Simulation summary

Tl2TeO3 (thallium(I) tellurite) in P3 was studied in an optimally tuned hybrid (PBE-based), where its optimally tuned short-range exact-exchange fraction equals 22.1 % and its Wannier function spread (tuning orbital) equals 1.09 Å². LiTi2TaS6 in P-3m1 was studied in r²SCAN+rVV10, where its formation energy equals -1.48 eV/atom. Within r2SCAN, Li2IrN in P4/mmm is found to have a cell volume per atom of 16.2 A^3/atom. PtI2 (platinous iodide) in Pnnm was studied in r²SCAN+D4, where its m*_DOS,e equals 5.59 m₀, its smallest splitting between the lowest and next conduction bands near the conduction band minimum equals 0.00 eV, its electron effective mass in the lightest direction equals 0.39 m₀, its effective electron mass mn* in the direction of largest mass equals 4.91 m₀, its CB to CB+1 separation ΔE at the CBM k-point equals 0.08 eV and its density of states effective mass of holes mdh equals 3.29 m₀. Ca2GaSi3 in P3m1 was studied in r2SCAN, where its cell volume per atom equals 21.0 A^3/atom. Within r²SCAN+rVV10, Na3NXe in Pm-3m is found to have a computed bandgap of 0.31 eV. Na2PdAs2 in Cmcm was studied in r2SCAN (remark: without LO-TO splitting), where its highest Γ-point phonon frequency equals 289 cm⁻¹. Within rev-vdW-DF2, LuBiTe in P4/nmm is found to have a cell volume per atom of 28.6 A^3/atom. Within r²SCAN+rVV10, rhombohedral sodium azide is found to have a density of 1.93 g cm⁻³ and a cohesive energy of 4.05 eV/atom. In experiments on NaN3 (R-3m), the density is 1.846 g/cm³ (F5_1, trigonal). Ca3Sb2I6 in R-3m was studied in HSE06, where its computed bandgap equals 1.15 eV. Within r²SCAN+rVV10, CsCuCdTe2 in I-4m2 is found to have a formation energy of -0.65 eV/atom. La2C2I in P3_121 was studied in PBEsol, where its formation energy equals -0.70 eV/atom. Within DD-r²SCANH with spin-orbit coupling, La2OSeF2 in R-3m is found to have a DD-r2SCANH minimum direct gap minus fundamental gap of 0.29 eV. Within r²SCAN+rVV10, CuTi2Se4 in C2/m is found to have a formation energy of -1.08 eV/atom. Within HSE06, TaSCl2 in C2/m is found to have a computed minimum direct band gap of 0.53 eV. BaIn2Te4 in Cccm was studied in r²SCAN+rVV10 (remark: without LO-TO splitting), where its highest Γ-point phonon frequency equals 196 cm⁻¹.